{"compound": "TiVN₂", "space_group": "P4/mmm", "system": "(110) facet, film 10.3 angstroms in thickness", "method": "LDA", "electron work function [eV]": 3.8}